Simulation summary

crystal; symmetry; system; method; remark; result
4H-SiC; P63mc; nearest-neighbor S_C–N_C pair, 4H polytype, charge 0, spin 1/2, on the hexagonal site of C and the quasi-cubic site of C, about Cs symmetry, nucleus: Si with 4 C at 1.88 to 1.90 Å, 2.75 Å from the atom with the most spin; hybrid DFT (HSE06); probably depends on the cell's size; "site spin magnetisation (Voronoi-cell integration) 0.060 electrons; site-projected net spin of s character (PAW sphere) 0.003 electrons; spin-up minus spin-down p occupation in the atom's PAW sphere 0.004 electrons; d-orbital spin population in the atom's PAW sphere 0.012 electrons"
HfZrO4; Pc; nearest-neighbor Sc_Hf–La_Hf pair, polar orthorhombic phase, Hf and Zr in alternate (001) planes, charge -1, spin 1/2, about C1 symmetry, nucleus: Sc with 7 O at 2.06 to 2.31 Å, part of the defect, 2.1 Å from the atom with the most spin; PBEsol on HSE06 geometries; this charge is never the stable one; site spin magnetisation (Voronoi-cell integration) -0.007 electrons